When LaPdAg (Pnma, orthorhombic) is calculated with r2SCAN, the temperature coefficient of resistance (TCR) at 300 K is 0.34 % per K, the specific electrical resistance at 77 K is 6.1 μΩ·cm, the 8 nm wire resistivity at 300 K along the best of three axes is 41 μΩ·cm, the electronic mean free path λ at T = 300 K weighted by contribution to the current is 7.7 nm, the Drude relaxation time at 300 K is 14 fs and the κ<sub>e</sub> (Wiedemann–Franz, 300 K) is 25 W m⁻¹ K⁻¹.